Within r²SCAN+rVV10, Fm-3m Pd(110) on I4/mmm Bi2O2Se(103) (remark: this method failed a lab check: work of separation) is found to have a work per unit area to separate the interface into two free surfaces of 1.97 J/m2.
SnS2(0001)/ZnO(0001)B, lattice match 2 was studied in r²SCAN+rVV10, where its work per unit area to separate the interface into two free surfaces equals 0.635 J/m2 and its shortest nearest-neighbor distance across the interface equals 2.27 Å.